r²SCAN+rVV10 gives Hg2CdS3 (33-1) (Cc) a surface energy per unit area of 0.44 J/m2.
r²SCAN+rVV10 gives Rb2Zn3F8 (110) (C2/m) a surface energy per unit area of 0.38 J/m2.